First-principles data

Calculations on the (010) surface of MgSn2O3 (P21/m) (4.0 Å film) with PBE0@PBE yield an electron affinity of 2.19 eV.